Simulation summary

* BN in P63/mmc, layered hexagonal structure, (10-10)[-12-10] shear, other stresses relaxed: rev-vdW-DF2 τ_true(γ = 1.4%) 4.78 GPa
* H diffusion along the coincidence interface of Cu(111) with C-terminated 3C-SiC(-1-1-1), 13:9 supercell match, relative rotation 13.9°, with the strain (-1.4% and -1.4%) applied to SiC: RPBE (remark: the same calculation in r2SCAN missed its lab check; an idealized interface) diffusion activation energy along [-101], including any defect formation 0.81 eV, diffusion activation energy along [1-21], including any defect formation 0.81 eV, change in diffusion activation energy from bulk to boundary (direction of lowest activation energy) 0.50 eV, activation energy of the triple product sδD_gb minus that of bulk diffusion (easiest direction) -0.10 eV
* gas-phase reaction Mo(cyclo[CH2CHCHCHCHCHCH])(CO)2 + Si(OH)(CH3)(OSiH3)2 → MoH(cyclo[CH2CHCHCHCHCHCH])(OSi(CH3)(OSiH3)2)(CO)2, second reactant: a molecular model of a silanol beside a methyl; surface modeled: a low-k organosilicate: transition-state theory with Eckart tunneling on ωB97M-V//ωB97X-D3(BJ) (remark: not checked against measurements) log10 of the ratio of reaction rate to collision rate at 100 °C in the high-pressure limit -7.1, log10 of the ratio of reaction rate to collision rate at 200 °C in the high-pressure limit -7.2, log10 of the ratio of reaction rate to collision rate at 300 °C in the high-pressure limit -7.3, log10 of the ratio of reaction rate to collision rate at 400 °C in the high-pressure limit -7.3
* IrSi in Pnma, V_Si–Ar complex: RPBE on rescaled r2SCAN geometries (remark: not checked against measurements; the small cell strains the interstitial, raising its energy) log10 of the vacancy concentration per host atom required to trap 50% of the Ar at 100 °C -40.1, log10 of the vacancy concentration per host atom required to trap 50% of the Ar at 400 °C -22.4, log10 of the vacancy concentration per host atom required to trap 50% of the Ar at 800 °C -14.2
* alpha-AlF3, bismuth dopant on an aluminum site: r2SCAN meta-GGA unpaired electron number in the q = +2 state 0.0, unpaired electron number in the q = +1 state 1, unpaired electron number in the q = 0 state 0.0, unpaired electron number in the q = -1 state 1, unpaired electron number in the q = -2 state 0.0, Bi local moment for q = +1 (PAW sphere) 0.21 μ_B
* hydroxylated wurtzite ZnO(0001), with 5.6 bridging OH per nm², reaction O-H* + ZrCl4 → O-ZrCl3* + HCl (first ligand exchange), 1.08 nm² cell: RPBE//r2SCAN+rVV10 (remark: not checked against measurements; a more strongly bound state lies off this path; the polar slab has an unscreened field) adsorption energy of the reactant before it reacts (negative values mean binding) -2.06 eV
* zinc blende Zn0.67Mg0.33O with uncompensated vacancies on 4.17% of the O sites, stress-free, one quasi-random Zn32Mg16O46 cell: r2SCAN+rVV10 (remark: not checked against measurements) energy referenced to the wurtzite polymorph 29.3 meV per formula unit
* a shorted capacitor of wurtzite Al0.67Sc0.33N (0001) between Ti-ended TiN(111) electrodes, 8 cation planes thick, ordered alloy with zigzag chains of the rarer cation, rock-salt TiN strained to fit the film, single domain, with 1/3 F added for each outermost cation at its top interface, polarized toward the top interface: r2SCAN+rVV10 (remark: the same calculation in HSE06 missed its lab check; the electrode is strained by up to 5.6%) n-type SBH (polarization away from the interface) 0.58 eV, Schottky barrier for electrons ΦBn (P toward the contact) 1.28 eV, p-type Schottky barrier with polarisation pointing away from the interface 2.73 eV, Schottky barrier for holes ΦBp (P toward the contact) 2.03 eV
* hydroxylated monoclinic HfO2(-111) with terminal and bridging OH densities of 2.3 and 2.3 nm⁻² respectively, band of the O-H stretch of OH bonded to Hf (one mode per cell) at the reacting site before the step O-H* + AlEt3 → O-AlEt2* + C2H6, in-plane cell area of 1.3 nm²: r2SCAN+rVV10 (remark: not checked against measurements) IR band intensity per simulation cell (electric field along the surface normal) 12 km/mol
* missing oxygen atom in amorphous Sn-Zn oxide with an Sn-to-Zn atomic ratio of 1:2, EF − E_CBM = 0, Δμ = 0 with respect to ½O2: HSE06 (relaxed in HSE06) (remark: a learned potential made the glass; not checked against measurements; some of its traps are shallow in r2SCAN, and may ionise in a larger cell) σ of the defect formation energy E^f over all sampled sites for q = 0 0.34 eV
* diffusion of the pair of substitutional Cl and a vacancy on Si sites along the (011) twin boundary in MnP-type NiSi: RPBE (remark: not checked against measurements) migration activation energy Ea,m parallel to [100] 1.29 eV, migration activation energy Ea,m parallel to [01-1] 1.26 eV, lowest-direction migration energy relative to bulk -0.01 eV, migration barrier in the easiest direction minus the bulk's, plus the segregation energy -0.35 eV
* amorphous indium-gallium oxide (1:5 In:Ga), In atom (bonded to 6 O; 3.46 Å from the defect) at interstitial H (charge +1; as a hydroxyl; nearest metals Ga at 2.4 Å, Ga at 2.5 Å, Ga at 2.6 Å, Ga at 3.0 Å and Ga at 3.4 Å): HSE06 on r2SCAN geometries (remark: such values missed their lab check, which had only other elements; a learned potential made the glass) quadrupole coupling constant C_Q of ¹¹⁵In 200 MHz
* C-site N complexed with H in the vicinity of the interface between SiO2 and basal-plane 4H-SiC, at a depth of 3.9 Å in 4H-SiC, measured from interface 1 between its Si face (0001) and SiO2: HSE06 hybrid DFT (remark: one site in one model; the passivant doesn't stay bonded at the defect; not checked against measurements) binding energy (positive if bound) relative to interstitial H 7.0 Å into the 4H-SiC, Fermi level at mid-gap of 4H-SiC 0.51 eV, binding energy of H (positive for bound) referenced to the H interstitial 7.0 Å deep in 4H-SiC, EF at the conduction-band minimum of 4H-SiC 0.96 eV
* reactant complex of the gas-phase protolysis Ir(acac)3 + CH3OH → Ir(CH3O)(acac)2 + Hacac, singlet; Hacac: acetylacetone (enol), acac: acetylacetonate: ωB97M-V//ωB97X-D3(BJ) (remark: not checked against measurements) H − H(separated reactants) at 298 K -36.9 kJ/mol
* CF3C(O)2CHC(CF3)O* dissociation into CHC(CF3)O* and CF3C(O)O* on Rh(100): harmonic transition-state theory on RPBE//rev-vdW-DF2 log10(kf/s⁻¹) at 200 °C 8.4, log10(kf/s⁻¹) at 300 °C 9.3, log10(kf/s⁻¹) at 400 °C 10.0, common logarithm of the rate constant of the back reaction in s⁻¹ per site, at 300 °C and unit coverages -5.9
* regular Si-O bond near the interface of SiO2 on the polar faces of Al0.25Ga0.75N, 1.4 Å into the amorphous SiO2 from interface 2, the N face, (000-1), of Al0.25Ga0.75N against SiO2, total charge 0, reaction: Si-O + H2 → Si-H + H-O: r2SCAN + transition-state theory with a kT/h prefactor (remark: one path at one site in one model; the bonds that change differ from those named; the products have a lower arrangement; not checked against measurements) log10 of the backward rate constant in s⁻¹, including ZPE correction, at 125 °C -0.1, log10 of the backward rate constant in s⁻¹, including ZPE correction, at 400 °C 5.4
* non-crystalline In–Ga–Zn oxide with [In]:[Ga]:[Zn] = 10:1:1, In atom (bonded to 5 O at 2.06 to 2.31 Å), non-defective cell, melt-quench realization 7: r2SCAN with semicore states (remark: such values missed their lab check, which had only other elements; a learned potential made the glass; the sign means little, as η is near 1) quadrupole coupling constant C_Q of ¹¹⁵In 134 MHz
* gas-phase reaction CrBr3 → CrBr2 + Br: a collision-limit estimate on CCSD(T)//PBE0-D3(BJ) (remark: not checked against measurements; the program warned about an electronic state) upper-bound log10 k(p→∞) at 200 °C, with k in s⁻¹ -8.3, upper-bound log10 k(p→∞) at 300 °C, with k in s⁻¹ -3.9, upper-bound log10 k(p→∞) at 400 °C, with k in s⁻¹ -0.8
* clean monoclinic ZrO2(-111) surface, C atom (bonded to 3 H and N; C-N 1.45 Å; one of 7 alike) of intact adsorbed Zr(NMe2)4, at a coverage of 0.75/nm²: r2SCAN on r2SCAN+rVV10 geometries (remark: at best metastable, as a reacted form is lower) C Bader charge (ground state) 0.37 e, atoms-in-molecules (AIM) charge on C with the core vacancy present and its charge counted -0.76 e, increase in the adsorbate's Bader electron population with the core hole (an overestimate of the charge transfer) 0.17, initial-state C 1s CLS range over like atoms (max − min) 0.19 eV
* the transition state of the gas-phase ligand exchange CoCl2 + SiH2Cl2 → CoHCl + SiHCl3, quartet path: ωB97X-D3(BJ) imaginary-mode wavenumber (magnitude) 136 cm-1, d(Co–Si) of the additional bond between the reactants 2.57 Å, MBO of the extra Co–Si bond between the two reactants 0.28, d(Co–Cl) of the additional bond between the reactants 2.49 Å, MBO of the extra Co–Cl bond between the two reactants 0.35, Hirshfeld charge of the first reactant fragment -0.04 e
* TiO2(001) (anatase, hydroxylated, terminal OH at 4.7 nm⁻²), N atom (bonded to H and 2 C, and to Ti of the surface) of intact adsorbed HNMe2, at a coverage of 0.78/nm²: PBEsol ΔSCF on r2SCAN+rVV10 geometries (remark: the real surface's full reconstruction is left out; at best metastable, as a reacted form is lower) N 1s binding energy (referenced to the vacuum level of the adsorbate-free surface, calibrated to one measured line) 405.49 eV
* amorphous gallium-zinc oxide (2:1 Ga:Zn), O atom (neighbours Ga at 1.81 Å (which has 4 O), Zn at 1.93 Å (4 O), Zn at 1.95 Å (4 O)), quenched, defect-free, sample ID 7, 1 eV broadening applied, energy calibrant: measured ZnO peak: LAK with a full core hole on r2SCAN geometries (remark: not checked against measurements; a learned potential made the glass) O K-edge XANES peak height (absolute cross section, peak 1 of 2) 0.93 Mb, oxygen K-edge photoabsorption cross section at peak 2 of 2 0.39 Mb
* ordered Hf0.5Zr0.5O2 in Pc, defect pair of Ta replacing Hf and Sr replacing Hf (Ta_Hf–Sr_Hf), polar orthorhombic phase, Hf and Zr in alternate (001) planes, charge -2, spin 1/2, about C1 symmetry, nucleus: Ta with 7 O at 2.02 to 2.33 Å, part of the defect and with the most spin: PBEsol on HSE06 geometries (remark: transition-metal guests' couplings missed their lab check; much of the isotropic part may be the PAW potential's error; the PAW potential made test molecules' isotropic parts too large; the orbital term is left out, and may be large; the isotropic part lacks core polarization) isotropic hyperfine coupling constant of ¹⁸¹Ta -238 MHz
* gaseous BMe2(OH2), name: aquadimethylboron: G0W0@ωB97X-D3(BJ)//ωB97X-D3(BJ) (remark: not checked against measurements) binding energy of occupied level 7, counted from the highest, with levels of like energy grouped 14.2 eV, binding energy of occupied level 8, counted from the highest, with levels of like energy grouped 15.3 eV, binding energy of occupied level 9, counted from the highest, with levels of like energy grouped 15.7 eV, binding energy of occupied level 10, counted from the highest, with levels of like energy grouped 17.7 eV, binding energy of occupied level 11, counted from the highest, with levels of like energy grouped 20.6 eV, binding energy of occupied level 12, counted from the highest, with levels of like energy grouped 21.8 eV
* La2O3 (0001) (hexagonal, hydroxylated, 10.0 OH/nm²), reaction O-H* + La(iPrCp)3 → O-La(iPrCp)2* + iPrCpH (first ligand exchange), A = 1.20 nm² per surface cell: HSE06-D3(BJ)//r2SCAN+rVV10 (remark: r2SCAN+rVV10 missed its lab check on barriers; a higher saddle may lie on the way) energetic span δE, max(Ej − Ei) with state j after state i, desorption included 1.33 eV
* metathesis reaction ReF6 + AlCl3 → ReClF5 + AlCl2F in the gas phase: transition-state theory with Eckart tunneling on PBE0-D3(BJ)//ωB97X-D3(BJ) (remark: not checked against measurements; overstated, as the saddle lies below the reactants; strong spin-orbit coupling is left out) log10 rate constant (cm3 molecule-1 s-1, 100 °C, high-P limit) -15.0, log10 rate constant (cm3 molecule-1 s-1, 200 °C, high-P limit) -15.0, log10 rate constant (cm3 molecule-1 s-1, 300 °C, high-P limit) -15.0, log10 rate constant (cm3 molecule-1 s-1, 400 °C, high-P limit) -15.0
* zinc-doped SiGe (F-43m) with a dopant concentration of 7.3×10²⁰ atoms/cm³ (3.12% of the germanium replaced), ordered alloy, neutral dopants in a periodic supercell, undoped r2SCAN lattice parameters, without SOC: HSE06 on r2SCAN geometries (remark: not checked against measurements) energy of the lowest VBM-derived level in the doped crystal relative to the undoped VBM -0.679 eV, spectral weight carried by the lowest component of the split valence band maximum 14 %, doping shift ΔEv of the second-lowest-energy component of the split VB edge 0.300 eV, spectral weight carried by the second-lowest component of the split valence band maximum 85 %
* AlN:Pb (P63mc, [Pb] = 1.3×10²¹ cm⁻³, 2.78% of Al sites), periodic neutral impurities, r2SCAN lattice of the undoped host, spin-orbit coupling neglected: r2SCAN meta-GGA (remark: not checked against measurements) total magnetization per dopant atom 1 μ_B, spin magnetic moment at the Pb site 0.23 μ_B, spin moment on the atoms adjacent to Pb 0.58 μ_B
* AlSb in F-43m, recoil event initiated on the aluminum sublattice, 4 Sb nearest neighbours, 144-atom supercell at 0 K, initial velocity ~3° from [100] and 53° from the vector to one of those neighbours, aimed to miss the Sb atom 4.7 Å ahead by 2.0 Å: r2SCAN molecular dynamics (remark: not checked against measurements) minimum recoil energy to leave any persistent lattice defect 13.7 eV, threshold displacement energy for Frenkel pair formation (not necessarily involving the struck atom) 13.7 eV
* stepped Si(001)-(2×1) with rebonded SB steps, H-terminated except at the reaction site, reaction Cl* + H* → HCl(g) (recombinative desorption) at the two atoms of the upper terrace's last dimer (Ge-Cl and Ge-H), A = 4.73 nm² per surface cell: RPBE//r2SCAN+rVV10 (remark: r2SCAN+rVV10 missed its lab check on barriers; no saddle was found) Ea 1.58 eV
* the reaction NH2* + O* → NH* + OH* on Al-terminated NiAl(100): optB88-vdW//rev-vdW-DF2 (remark: the same calculation in rev-vdW-DF2 missed its lab check) activation energy Ea (reference: reactants adsorbed separately) 1.35 eV
* amorphous Ga2O3, Ga atom (bonded to 5 O; 3.60 Å from the defect) at interstitial H (charge +1; as a hydroxyl; nearest metals Ga at 2.3 Å, Ga at 2.6 Å, Ga at 2.7 Å, Ga at 2.7 Å and Ga at 2.9 Å): LAK on r2SCAN geometries (remark: such values missed their lab check; a learned potential made the glass) quadrupole interaction constant C_Q of the ⁷¹Ga nucleus 17.2 MHz